RPBE predicts that a lone Bi adatom on W(110) with 0.5 ML of O preadsorbed at threefold hollows in a (2×1) pattern (before reaction with the surface) (remark: the same calculation in r2SCAN+rVV10 missed its lab check) has a binding energy relative to the free atom (positive = bound) of 2.33 eV.